Simulation summary

## Li5Cl4Br (I4/mmm, no. 139), neutral Br on the Cl site (site 1 of 2), 50-atom cell, from the pure elements
DFT (PBEsol) results
ΔE_f: 0.5 eV

## Co2NiSi6 (P-3m1, no. 164), In dopant on a Si site (next to 1 Co and 3 Ni), 1 in 24
DFT (PBEsol) results
a-axis lattice constant: 3.794 Å
length of lattice vector c: 9.285 Å
average distance from the dopant site to its 4 nearest neighbors: 2.457 Å
per-atom volume change ΔV/V_0: 2.157 %

## WMo2ReS8 (Pmm2, no. 25), neutral Re on the Mo site (site 1 of 2), 24-atom cell
PBE+D3(BJ) results
DOS within ~0.4 eV of E_F: 0.225 states/eV per atom

## CuPt-ordered GaAlAs2(11-20) slab (R3m, no. 160), 6.0 Å film
HSE06@PBE results
electron affinity χ: 4.7 eV

## SnS2(110) slab (I-42d, no. 122), 10.9 Å film
rVV10 results
IP: 6.6 eV
observed: SnS2 (P-3m1): ionisation energy = 6.44 eV (single crystal, 300 K, slight surface contamination, possible band bending, XPS)

## tetragonal TlInSe2 (I4/mcm), neutral Se vacancy, 32-atom cell
r2SCAN meta-GGA results
theoretical largest eigenvalue gap in the neighborhood of the Fermi level: 0.912 eV
theoretical HOMO-LUMO gap: 0.912 eV
observed: undoped TlInSe2 (I4/mcm): band gap = 1.22 eV (single crystal, 300 K, indirect)

## Li2IrReO6 (R-3, no. 148), Zn dopant on a Li site, 25% Zn
r2SCAN meta-GGA results
theoretical largest eigenvalue gap in the neighborhood of the Fermi level: 0.361 eV
theoretical HOMO-LUMO gap: 0.000 eV

## ZnSiO3 (C2/m), neutral Zn vacancy, 30-atom cell, from the pure elements
MACE-MPA-0 (machine-learned potential) results
ΔE_f: 5.2 eV

## rutile-type RuO2, neutral vacancy on the Ru sublattice, under +1% of biaxial strain in the (001) plane, 24-atom cell, Ru-rich
BLYP results
remark: doubtful: it includes the strain energy of another functional's geometry
ΔE_f: 3.2 eV

## tetragonal WSi2 (I4/mmm), (001) surface, 15.6 Å film
DFT (PBE) results
DOS within ~0.2 eV of E_F: 0.387 states/eV per atom

## LaPt2Si2(100) slab (P4/nmm, no. 129), 8.6 Å film
DFT (PBE) results
theoretical bandgap energy: 0.0 eV
observed: bulk LaPt2Si2 (CaBe2Ge2 type, P4/nmm): band gap = 0 eV (a metal, no gap)

## FeC2N2Te2 (C2/m, no. 12), 2D sheet, 2 layers
rev-vdW-DF2 results
remark: doubtful
IP: 4.6 eV

## Sb4S3Te3 (P1, no. 1), Cl dopant on a Te site (site 3 of 3), 1 in 9
PBE+D3(BJ) results
theoretical HOMO-LUMO gap: 0.000 eV

## TiHfCN (R3m, no. 160)
r2SCAN meta-GGA results
DOS within ~0.2 eV of E_F: 0.294 states/eV per atom
mean Fermi velocity ⟨v_F⟩: 6.701 10⁵ m/s

## zinc-blende ZnSe (F-43m), In substituting for Zn, 1 in 16
DFT (PBEsol) results
energy of substitution: 1.5 eV

## InGa2N3 (Cm), Al substituting for In (site 1 of 2), 1 in 4
HSE06@PBE results
theoretical largest eigenvalue gap in the neighborhood of the Fermi level: 2.177 eV
theoretical HOMO-LUMO gap: 2.177 eV

## WMoTe4 (C2/m, no. 12), 2D sheet, 1 layer
PET-OMAD-S (machine-learned potential) results
remark: doubtful: it includes the strain energy of another functional's geometry
heat of formation: -0.1 eV per atom

## HfTiSi4 (F222, no. 22)
optB88-vdW results
remark: doubtful: it includes the strain energy of another functional's geometry
energy of mixing ΔE_mix (reference states: TiSi2 and HfSi2, both in space group Fddd): 23.98 meV atom⁻¹

## InGaS2 (Pmn21, no. 31)
DFT (PBEsol) results
volume: 21 Å3/atom

## CsRbCd2Br6 (Fm-3m, no. 225)
PBE+D3(BJ) results
heat of formation: -1.4 eV per atom

## Sc3In4GaBAl3N12 (P3, no. 143)
HSE06 hybrid DFT results
remark: doubtful: it includes the strain energy of another functional's geometry
energy of mixing ΔE_mix (reference states: Sc3Ga5BAl3N12 and Sc3In5BAl3N12, both in space group P31m): -6.092 meV atom⁻¹

## bcc Li, Ag at a substitutional site, 1 in 54
DFT-LDA results
remark: doubtful: it includes the strain energy of another functional's geometry
energy of substitution: -0.5 eV

## SnGeO4(001) slab (P-421m, no. 113), 12.2 Å film
DFT (PBE) results
remark: doubtful: it includes the strain energy of another functional's geometry
specific surface energy: 2.1 J/m²

## WMoGe2Si2(010) slab (Amm2, no. 38), 9.3 Å film
MACE-MPA-0 (machine-learned potential) results
specific surface energy: 1.6 J/m²